Task: estimate the r2SCAN result for VHg in R-3m (remark: not the ground state; doubtful: it relaxed to a cell whose proportions differ from the given one's by over 8%).
Answer: formation enthalpy 0.34 eV atom⁻¹

Q: What does r2SCAN-L give for Mn5In2Al in I4/mmm (remark: doubtful: it includes the strain energy of another functional's geometry)?
A: The formation enthalpy is 0.04 eV atom⁻¹.

Q: What does PBEsol give for Fe3CuSi4 in No. 146?
A: The formation enthalpy is -0.48 eV atom⁻¹.

Q: What does PBEsol give for Ta8Ru3Cd in No. 123?
A: The formation enthalpy is -0.10 eV atom⁻¹.

Task: estimate the BEEF-vdW result for Y2Ni4AlSi3 in No. 115.
Answer: formation enthalpy -0.80 eV atom⁻¹

Task: estimate the r2SCAN result for Zr2CoNiSi2 in C2/m.
Answer: formation enthalpy -0.81 eV atom⁻¹

Task: estimate the MACE-MPA-0 (machine-learned potential) result for Ga2AlPAs2 in P3m1.
Answer: formation enthalpy -0.42 eV atom⁻¹

Q: What does PET-MAD-S 1.6 (machine-learned potential) give for Ag2CuBi3 in No. 156 (remark: doubtful: it relaxed to a cell whose proportions differ from the given one's by over 8%)?
A: The formation enthalpy is 0.26 eV atom⁻¹.

Q: What does PBEsol give for MgZn3Se4 in Cc?
A: The formation enthalpy is -0.79 eV atom⁻¹.

Q: What does PET-OMat-S (machine-learned potential) give for Ta8Nb2Pt in No. 12?
A: The formation enthalpy is -0.15 eV atom⁻¹.

Q: What does HSE06 give for ordered W0.75Mo0.25O3 in No. 107?
A: The formation enthalpy is -2.06 eV atom⁻¹.

Task: estimate the MACE-MPA-0 (machine-learned potential) result for In2Ge3S3Te3 in No. 160 (remark: doubtful: it includes the strain energy of another functional's geometry).
Answer: formation enthalpy -0.21 eV atom⁻¹

Task: estimate the TM result for SmAuO3 in No. 221.
Answer: formation enthalpy -1.32 eV atom⁻¹

Task: estimate the r2SCAN result for ordered Mg0.25Cd0.75S0.25Te0.75 in No. 160.
Answer: formation enthalpy -0.71 eV atom⁻¹

Q: What does MACE-MPA-0 (machine-learned potential) give for Ta3Co2Cu3 in P-62m?
A: The formation enthalpy is -0.02 eV atom⁻¹.

Task: estimate the r2SCAN result for Cr3Ir in No. 71.
Answer: formation enthalpy 0.22 eV atom⁻¹

Q: What does r2SCAN give for La2CrCo3P4 in No. 115 (remark: doubtful)?
A: The formation enthalpy is -0.96 eV atom⁻¹.

Task: estimate the OFR2 result for MnCo2In in No. 225.
Answer: formation enthalpy 0.01 eV atom⁻¹

Q: What does N12 give for In2GaTeSe2 in Cm (remark: doubtful: it includes the strain energy of another functional's geometry)?
A: The formation enthalpy is -0.39 eV atom⁻¹.

Task: estimate the PBEsol result for Fe4Pd3Pt2 in Imm2.
Answer: formation enthalpy -0.07 eV atom⁻¹

Task: estimate the r2SCAN result for MgTiCuGa in Pmmm.
Answer: formation enthalpy -0.22 eV atom⁻¹

Q: What does HSE06 give for BaCoF6 in No. 166?
A: The formation enthalpy is -2.69 eV atom⁻¹.

Task: estimate the HSE06 result for ordered BaS0.25Se0.75 in No. 65.
Answer: formation enthalpy -2.30 eV atom⁻¹

Task: estimate the PBEsol result for CaTiSiGeO7 in No. 1.
Answer: formation enthalpy -2.75 eV atom⁻¹